Computed values

Calculations on a Ga atom occupying a Pt lattice site (next to 6 Se) in Pt4 S4 Se3 Te1 (P3m1) (sublattice concentration 1/12) with rVV10 yield an a of 3.759 Å, a lattice constant c of 20.48 Å, a ⟨d⟩ from the doped site to its 6 NNs of 2.619 Å and an atomic volume change ΔΩ/Ω0 of -0.779 %.
With DFT (r2SCAN), we obtain for Si4Ge3Sn (Cmm2) an a of 7.991 Å, a b lattice parameter of 8.021 Å and a lattice constant c of 5.668 Å.
With DFT (r2SCAN), we obtain for In4 Pd1 Sr1 (P2₁/m) an a of 4.604 Å, a b lattice parameter of 7.515 Å, a lattice constant c of 8.870 Å, a ρ of 7.320 g/cc, a mean distance to the closest neighbouring atom of 2.887 Å and a β (conventional cell) of 105.0 deg.
With DFT (r2SCAN), we obtain for La8As5S3 (R-3m) an a of 8.617 Å and a lattice constant c of 21.05 Å.